Calculated properties

- As diffusion via Si¹⁺–Si¹⁺–O at the Si(111)/SiO2 interface (model A, entry 35, d(Si–Si) = 2.37 Å, ∠Si–O–Si = 139°) at strain ε = +0.4%: PET-MAD (a learned potential) defect formation energy relative to the atom in c-Si 1.98 eV, reaction energy of the hop 2.53 eV
- O-covered Re–Ir–Re(0001) surface under a strain of -1%: the mean of r²SCAN and BEEF-vdW O chemisorption energy at 1/4 ML -3.49 eV, frequency of the oxygen vibration normal to the surface at 1/4 ML coverage 541 cm⁻¹, energy change on swapping the surface and subsurface layers under oxygen 0.59 eV atom⁻¹